Simulation summary

formula & symmetry & case & method & remark & result \\
\hline
α-quartz SiO2 & - & interstitial lithium atom paired with magnesium on the silicon site (Li_i–Mg_Si), N↑ − N↓ equivalent to 1 μB at q = +2 and 2 μB at q = +1, higher-lying local minimum at q = +1 & HISS & it has rearranged away from the named sites; the same atoms are lower as another defect; a lower electronic state was found; one vibration describes it poorly; such values missed their lab check & Huang Rhys factor (charge +2, from the geometry of charge +1) 28; effective phonon energy (charge +2, along the +2/+1 configuration coordinate) 66 meV; Huang Rhys factor (charge +1, from the geometry of charge +2) 330; effective phonon energy (charge +1, along the +2/+1 configuration coordinate) 16 meV; emission width at 0 K (electron capture at charge +2) 1.11 eV \\
the gas-phase ligand exchange Co(CH2CHCH2)(CO)3 + TiCl4 → CoCl(CO)3 + Ti(CH2CHCH2)Cl3 & - & - & PW6B95-D3(BJ)//ωB97X-D3(BJ) & not checked against measurements & transition-state enthalpy at 298 K (relative to the separated reactants, singlet path, step 2 of 2) 66.3 kJ/mol \\
defect complex of C_O and H near the interface of amorphous HfO2 on amorphous InGa3Zn2O8 & - & 6.8 Å deep in a-InGa3Zn2O8, measured from interface 2 & TASK & one site in one model; a metastable level in HSE06; includes a wider rearrangement of the stack; the same calculation in HSE06 missed its lab check & transition level above valence band of amorphous InGa3Zn2O8 (0/-1) 1.00 eV \\
3C-SiC & - & platinum on the silicon site (PtSi), 3C polytype, charge 0, spin 1, about Cs symmetry, nucleus: C with 3 Si at 1.85 to 1.89 Å and 1 Pt at 2.04 Å, 2.04 Å from the atom with the most spin & r²SCAN on HSE06 geometries & the ground state is unsure; in a test radical the isotropic part was over 25% off the all-electron value & isotropic ¹³C hyperfine coupling a 11.6 MHz; axial ¹³C hyperfine coupling b (A∥ = a + 2b) 6.76 MHz \\
bare (010)-oriented β-Ga2O3 surface & - & Cl atom (bonded to 2 Ga of the surface) of reacted Cl2 (split into Cl (on O) and Cl (on Ga)), adsorbate coverage of 0.73 per nm² & HSE06 ΔSCF on r²SCAN+rVV10 geometries & not checked against measurements; the surface is metastable, as it has a lower form; other products may be lower & core-level Cl 2p3/2 binding-energy shift (relative to Cl bonded to Cl in gaseous Cl2) -2.35 eV \\
the reaction HCN* → CH* + N* on Si-terminated tetragonal WSi2(112) precovered with 12.1 N per nm² & - & 1.24 nm² cell & rev-vdW-DF2 & the layer has a lower arrangement that the search missed; the barrier may be too high, as the path starts above the reactants' lowest state; the saddle has no imaginary mode on a rigid slab; the surface itself rearranges; counts from the reactant's rearranged layer; the top may be too high, as its layer is in a higher form than the reactant's; may include a further rebuilding of the surface; a lower path, on which other bonds change too, may exist; the barrier may be too low, as DFT didn't follow the whole path & C-N distance in the transition state (breaking bond) 2.21 Å; net Bader charge on the adsorbate in the transition state -2.79 e; zero-point correction to the forward barrier -0.04 eV \\
amorphous 2:1:3 indium-gallium-zinc oxide & - & O atom (bonded to 3 In and 1 Zn at 2.01 to 2.26 Å), defect-free, melt-quenched sample 3 & HSE06 on r²SCAN geometries & such values missed their lab check; a learned potential made the glass & quadrupole coupling C_Q of ¹⁷O 2.29 MHz \\
the reaction CH3OH* → CH3* + OH* on Mo(110) precovered with 3.6 PF3 per nm² & - & 1.12 nm² cell & r²SCAN+rVV10//rev-vdW-DF2 & the same calculation in rev-vdW-DF2 missed its lab check on clean surfaces' barriers & activation barrier from the adsorbed reactant 1.15 eV; reverse activation barrier from the separately adsorbed products 3.10 eV; energy of the transition state less that on the clean surface, both relative to the gas -0.34 eV \\
SiF3 on Si-terminated Mo3Si(110) with 14.8 F atoms per nm² preadsorbed & - & A = 1.35 nm² & r²SCAN+rVV10//rev-vdW-DF2 & the same calculation in rev-vdW-DF2 missed its lab check on clean surfaces; the surface itself rearranges; the layer rearranges into a higher form than its reference, and a lower one may exist; the layer has a lower arrangement that the search missed; may include a further rebuilding of the surface & formation energy (against HF(g), SiH4(g) and H2(g)) -4.17 eV; change in adsorption energy from the clean surface (positive if weaker) 0.66 eV \\
hydroxylated wurtzite ZnO(0001) with 5.6×10¹⁴ cm⁻² bridging OH groups & - & reaction O-H* + Ti(OiPr)4 → O-Ti(OiPr)3* + iPrOH (first ligand exchange), surface supercell of 1.08 nm² & HSE06-D3(BJ)//r²SCAN+rVV10 & r2SCAN+rVV10 missed its lab check on barriers; the polar slab has an unscreened field & overall barrier (largest rise from any state to a later one, desorption included) 0.82 eV \\
cubic Y2O3 & - & copper on the yttrium site (CuY), charge +1, spin 1/2, on the Y site with 6 O at a mean 2.28 Å, about C1 symmetry, nucleus: Y with 6 O at 2.20 to 2.29 Å, 2.27 Å from the atom with the most spin & HSE06 & hardly checked against measurements for such a metal; the isotropic part lacks core polarization & principal ⁸⁹Y hyperfine value (smallest in size) 7.79 MHz; principal ⁸⁹Y hyperfine value (middle in size) 8.14 MHz; principal ⁸⁹Y hyperfine value (largest in size) 8.46 MHz \\
diamond cubic Si & - & titanium on a lattice site (TiSi) & HSE06 & this method missed its lab check on levels & zero phonon line (hole capture at charge -1) 0.97 eV; relaxation energy (hole capture at charge -1) 0.06 eV; emission peak if radiative (hole capture at charge -1) 0.91 eV; emission width at 300 K (hole capture at charge -1) 0.13 eV \\
Hf1 O4 Zr1 & P-1, No. 2 & manganese on the hafnium site (MnHf), alloy with ordered site occupancies & r²SCAN with HSE06 band edges & less sure for a partly filled d or f shell; the host's gap may be too narrow; this method missed its lab check & transition level above valence band (0/-1) 2.37 eV; transition level below conduction band (0/-1) 3.01 eV; transition level above valence band (-1/-2) 3.01 eV; transition level below conduction band (-1/-2) 2.37 eV \\
non-crystalline InGaZnO4 formed by cooling at 3 kelvin per picosecond & - & O atom (bonded to 2 In and 1 Ga; to 2 In and 2 Ga without the defect; 3.17 Å from the defect) at an O vacancy holding one H (charge -1; as H on metal; the missing O was bonded to 1 In, 1 Ga and 2 Zn; nearest metals Zn at 1.3 Å, Ga at 1.9 Å, Zn at 1.9 Å, In at 2.6 Å and Ga at 3.2 Å) & r2SCAN & not checked against measurements; a learned potential made the glass; it may ionize in a larger cell; metals trap two of the electrons, and in HSE06 such forms are almost never as stable as charge +1; without the cell's charged background, about 0.2 eV higher per unit of positive charge; with the core hole its sign may differ & initial-state O 1s binding-energy shift (relative to its element's mean in the defect-free film) -0.43 eV; initial-state O 1s binding-energy shift (relative to the same atom without the defect) -0.17 eV \\
Si₂Ge-back-bonded Ge dangling bond near the interface of SiO2 with strain-free Si0.75Ge0.25(001) & - & 0.9 Å into the Si0.75Ge0.25 from interface 1, total charge 0, reaction: Ge• + H2O → Ge-OH + H & HISS & one path at one site in one model; the released atom ends up bonded, not free; an end point may not be fully relaxed; not checked against measurements & forward barrier 0.97 eV; reverse barrier 0.84 eV; reaction energy (final less initial state) 0.13 eV \\
Pt(111) (clean surface) & - & ordered monolayer of the phosphonic acid C11H25O4P (R-PO(OH)2 → RPO3H* + ½ H2, R = 11-hydroxyundecyl), molecular coverage 4.28 nm⁻², 2 per periodic cell & r²SCAN+rVV10 on rev-vdW-DF2 geometries & this kind of calculation missed its lab check; such changes were mostly too negative & change in work function on coating -0.75 eV \\
As1 B1 & F-43m, No. 216 & (001)[110] shear loading, all other σij = 0 & r2SCAN & - & true shear stress (at 28% shear strain) 28.1 GPa \\
Ge-I & - & vacancy paired with arsenic on a lattice site (VGe–AsGe), total magnetic moment 0 μB for q = -1 and 1 μB for q = -2 & HSE06 & the spin is unsure; depends on the cell's size; such values missed their lab check & emission width at 0 K (electron capture at charge -1) 0.07 eV; emission width at 0 K (hole capture at charge -2) 0.04 eV \\
CH3CH(CH3)NCHCH3* on Al-terminated Ni2Al3(10-11) & - & - & detailed balance with unit sticking on rev-vdW-DF2 & this method missed its lab check on binding energies & log10 of the desorption rate constant in s⁻¹ (200 °C) -4.5; log10 of the desorption rate constant in s⁻¹ (300 °C) -0.5; log10 of the desorption rate constant in s⁻¹ (400 °C) 2.3 \\
amorphous Ga-Zn mixed oxide with a molar Ga-to-Zn ratio of 1:5 & - & O atom (bonded to 4 Zn; 3.19 Å from the defect) at interstitial H (charge +1; as a hydroxyl; nearest metals Zn at 2.4 Å, Ga at 2.5 Å, Zn at 2.6 Å, Zn at 2.6 Å and Zn at 2.8 Å) & LAK on r²SCAN geometries & such values missed their lab check; a learned potential made the glass; includes a lasting rearrangement of the glass & quadrupole coupling C_Q of ¹⁷O 2.61 MHz \\
amorphous In-Ga mixed oxide with a molar In-to-Ga ratio of 1:1 & - & Ga atom (neighbours O at 1.84, 1.85 and 1.87 Å; H at 1.65 Å; nearest metal Ga at 2.98 Å; 1.65 Å from the defect) at an O vacancy holding two H (charge 0; as two H on metals; the missing O was bonded to 3 Ga; nearest metals Ga at 1.6 Å, Ga at 2.1 Å, Ga at 2.4 Å, In at 3.3 Å and Ga at 3.4 Å) & HSE06 ΔSCF on r²SCAN geometries & not checked against measurements; a learned potential made the glass; includes a lasting rearrangement of the glass & core-level Ga 2p binding-energy shift (relative to its element's mean in the defect-free film) 0.25 eV \\
amorphous Ga-Zn mixed oxide with a molar Ga-to-Zn ratio of 2:1 & - & O atom (bonded to 1 Ga and 3 Zn at 1.84 to 2.18 Å), defect-free, melt-quenched sample 6 & r2SCAN & such values missed their lab check; a learned potential made the glass & quadrupole coupling C_Q of ¹⁷O -2.43 MHz; field-gradient asymmetry η 0.61 \\
Pt2Al3 & P-3m1 & free-standing 0.65 nm diameter [10-10] nanowire, 15 atoms per repeat, as Al9Pt6 & r2SCAN & - & share of the bulk's bonds lost in the ideal cut (bonds of up to 3.09 Å) 35 %; share of undercoordinated atoms in the ideal cut 93 % \\
BaF2(111) & - & top Ba atom (originally bonded to 7 F) carrying 1 NH3, 1.48 nm² cell & r²SCAN+rVV10 & - & Bader charge of the Ba atom 1.71 e; total Bader charge of the ligands 0.02 e; outward displacement of the Ba atom 0.06 Å; length of the Ba atom's shortest bond to the surface 2.65 Å; number of the Ba atom's remaining bonds to the surface 7 \\
Al interstitial in a-GeS2 & - & q = +1, EF = Eg/2 above the VBM, average of the lowest-energy sites of all cells & PBEsol on r²SCAN geometries & not checked against measurements; a learned potential made the glass; the guest binds to a flaw of the glass in some cells & solution energy (against bulk Al) -2.10 eV; solution energy (against a free Al atom) -5.91 eV \\
reaction of adsorbed NH3 with adsorbed F to give adsorbed NH2 and adsorbed HF on Ir(211) pre-covered with 12.8 F atoms per nm² & - & A = 1.09 nm² & r²SCAN+rVV10//rev-vdW-DF2 & the same calculation in rev-vdW-DF2 missed its lab check on clean surfaces' barriers; the layer rearranges into a higher form than its reference, and a lower one may exist & activation barrier from the separately adsorbed reactants 0.92 eV \\
the gas-phase dissociative ionization e⁻ + SbCl2(OiPr) → SbCl2 + OiPr⁺ (rearranged) + 2 e⁻ & - & - & r²SCAN-D4//ωB97X-D3(BJ) & not checked against measurements & thermochemical threshold energy at 0 K 8.71 eV \\
Hf1 O2 & Pca21, No. 29 & tantalum on the hafnium site paired with scandium on the hafnium site (TaHf–ScHf), charge +1, spin 1/2, about C1 symmetry, nucleus: Hf with 7 O at 2.03 to 2.26 Å, 2.24 Å from the atom with the most spin & PBEsol on HSE06 geometries & the electron may be partly the host's own & net spin on the atom (in its Voronoi cell) -0.007 electrons \\
bare (111)-oriented Rh & - & band of the bend of CH bonded to two C and Rh (mixed with the C-C stretch of CH bonded to two C and Rh; the 4th highest in wavenumber of 6 such; one mode per cell) at the reacting site after the step RuCp2 → Ru(C5H5)* + C5H5*, simulation cell of 1.0 nm² & rev-vdW-DF2 & not checked against measurements; the product may have lower forms & infrared intensity (per cell, field normal to the surface) 0.0 km/mol \\
amorphous Ga-Zn mixed oxide with a molar Ga-to-Zn ratio of 1:1 & - & O atom (of a hydroxyl; neighbours Zn at 1.91 Å (which has 4 O), Zn at 1.99 Å (3 O); H at 0.969 Å; 0.97 Å from the defect) at interstitial H (charge -1; as a hydroxyl; nearest metals Zn at 2.5 Å, Zn at 2.6 Å, Zn at 3.0 Å, Ga at 3.0 Å and Zn at 3.2 Å) & r2SCAN & such values missed their lab check; a learned potential made the glass; metals trap two of the electrons & quadrupole coupling C_Q of ¹⁷O -7.21 MHz; field-gradient asymmetry η 0.56 \\
one S atom on free-standing monolayer h-BN with a six-atom hole (one ring) whose 6 rim atoms each carry one H & - & at the transition state for passing through & HSE06-D3(BJ) on r²SCAN+rVV10 geometries & bonds of the sheet break open & calculated gap between the filled and empty levels at Γ (in a periodic sheet of 72 atoms) 3.60 eV \\
Ge-H bond cleavage of cluster GeH(SiH3)2-H (SiGe model) by F⁻(aq) with NH4⁺(aq) & - & extra explicit H2O: 3, etchant: 1 mol/L, preassociated, pathway: direct, no adduct & LC-ωPBE-D3(BJ)/SMD//B3LYP-D4 & this method missed its lab check; the change with temperature is unreliable; ωB97M-V's barriers for Ge and SiGe are far above those from measured etch rates & log10 of the Eyring rate per bond in s⁻¹ (80 °C, 1 mol/L of preassociated etchant) -11.3 \\